DFT results

Formula	Space group	Case	Functional	Remark	Result
MoSi2-type Au2Al(001)	-	8.7 Å thick film	PBE	-	average DOS within approximately ±0.2 eV of the Fermi level 0.331 states/eV per atom
TiIrO4(100)	Cmmm, no. 65	6.4 Å thick film	PBE	-	average DOS within approximately ±0.2 eV of the Fermi level 0.508 states/eV per atom
WCo	P-6m2, no. 187	-	PBE	-	average DOS within approximately ±0.2 eV of the Fermi level 1.011 states/eV per atom; spin polarization near the Fermi level -16.76 %; largest atomic spin magnetic moment 0.599 μ_B
NbMo5	-	(100) film, about 8 Å thick ({111} on the underlying cubic axes), with Ta for the outermost Mo	PBE	-	average DOS within approximately ±0.2 eV of the Fermi level 0.963 states/eV per atom
NbW	Cmmm, no. 65	-	PBEsol	-	average DOS within approximately ±0.2 eV of the Fermi level 0.674 states/eV per atom; ⟨v_F⟩ 7.025 10⁵ m/s
Ca2In	Pnma	(010) surface, 5.3 Å film	PBEsol	doubtful	average DOS within approximately ±0.2 eV of the Fermi level 0.728 states/eV per atom
LaB5P(110)	P4mm, no. 99	5.9 Å thick film	PBE	-	average DOS within approximately ±0.2 eV of the Fermi level 0.351 states/eV per atom
MoReS4	Pm	-	PBE+D3(BJ)	-	average DOS within approximately ±0.2 eV of the Fermi level 0.464 states/eV per atom
FeGa2S4	P-3m1	sheet, 1 layer	LDA (VWN)	-	average DOS within approximately ±0.2 eV of the Fermi level 0.654 states/eV per atom; spin polarization near the Fermi level -43.74 %; largest atomic spin magnetic moment 3.169 μ_B
TiMo	-	(001) slab, parent-cubic {211} orientation, thickness of about 10 Å, with replacement of the outermost titanium by niobium	PBE	-	average DOS within approximately ±0.2 eV of the Fermi level 1.172 states/eV per atom
Mn3Ir	P63/mmc	(10-10) surface, 4.5 Å film	PBE	doubtful	average DOS within approximately ±0.2 eV of the Fermi level 1.475 states/eV per atom
Nb4N5	I4/m	-	rev-vdW-DF2	-	average DOS within approximately ±0.2 eV of the Fermi level 0.219 states/eV per atom
Zr2PdZn	-	(110) slab, approximately 10 Å thick, with Pt on the outermost Pd sites	PBE	-	average DOS within approximately ±0.2 eV of the Fermi level 1.198 states/eV per atom
Sc2Al	P6_3/mmc, no. 194	-	PBE	-	average DOS within approximately ±0.2 eV of the Fermi level 1.238 states/eV per atom
InAl3(110)	Pmmm, no. 47	9.6 Å thick film	LDA	doubtful	average DOS within approximately ±0.2 eV of the Fermi level 0.330 states/eV per atom
PtPdSi2(100)	Pmn2_1, no. 31	7.1 Å thick film	LDA	-	average DOS within approximately ±0.2 eV of the Fermi level 0.383 states/eV per atom